formula; symmetry; case; method; calculated minimum vertical band gap [eV]
tetragonal AgCuIn2S4; I-4; (1 0 0) face, 14.0 Å film; HSE06; 1.863